PET-MAD-S 1.6 (machine-learned potential) gives a substitutional aluminum impurity at the gallium site in orthorhombic GaMg3 (#59) (on 1 of 8 sublattice sites) an energy of substitution of 0.29 eV.
r2SCAN+SOC predicts that a substitutional cadmium impurity at the palladium site in tetragonal Ge3PdSr (#107) (on 1 of 5 sublattice sites) (remark: doubtful: it includes the strain energy of another functional's geometry) has an energy of substitution of 1.60 eV.
PET-OMAD-S+D3(BJ) (machine-learned potential) predicts that a substitutional lead impurity at the tin site in monoclinic AsSbSnZn (#9) (on 1 of 8 sublattice sites) has an energy of substitution of 0.73 eV.
HSE06 gives Ti substituting for W in hexagonal WC (P-6m2) (1 in 18) an energy of substitution of 0.41 eV.
r²SCAN gives a substitutional bismuth impurity at the germanium site in tetragonal GeSc2 (#129) (on 1 of 8 sublattice sites) an energy of substitution of 0.36 eV.
SCAN+rVV10 predicts that a substitutional iodine impurity at the tellurium site in tetragonal Sn3Te (#123) (on 1 of 8 sublattice sites) (remark: doubtful: it includes the strain energy of another functional's geometry) has an energy of substitution of 0.14 eV.
r2SCAN+rVV10 gives a substitutional ruthenium impurity at the selenium site (site 3 of 3) in monoclinic hafnium triselenide (#11) (on 1 of 24 sublattice sites) (remark: doubtful) an energy of substitution of 4.17 eV.
HSE06 predicts that a substitutional cobalt impurity at the nickel site in tetragonal CuNiP2Sr (#119) (on 1 of 5 sublattice sites) has an energy of substitution of 1.12 eV.
r²SCAN gives Hg substituting for Cd in Cd2GeAs4 (Pnma) (1 in 8) an energy of substitution of 0.60 eV.
SCAN+rVV10 gives As substituting for Se (site 2 of 3) in ZrMoSe3Te (P3m1) (1 in 12) (remark: doubtful: it includes the strain energy of another functional's geometry) an energy of substitution of 1.31 eV.
GGA-PBEsol predicts that a substitutional iron impurity at the chromium site in tetragonal Cr2V3 (#139) (on 1 of 10 sublattice sites) has an energy of substitution of -0.81 eV.
MACE-MPA-0 (machine-learned potential) gives Bi substituting for Se in Be3ZnSe4 (P-43m) (1 in 32) an energy of substitution of 3.43 eV.
r²SCAN gives Si substituting for Al in Ta3Ru4Al (P4/mmm) (1 in 4) an energy of substitution of 0.67 eV.
r²SCAN predicts that a substitutional manganese impurity at the rhodium site in tetragonal Al4IrRh (#123) (on 1 of 4 sublattice sites) has an energy of substitution of 1.60 eV.
HSE06 gives a substitutional yttrium impurity at the barium site in tetragonal barium titanate (#99) (on 1 of 8 sublattice sites) (remark: doubtful: it includes the strain energy of another functional's geometry) an energy of substitution of -0.14 eV.
GGA-PBEsol gives Cd substituting for In in InCuHfSe3 (Cmcm) (1 in 6) an energy of substitution of 0.61 eV.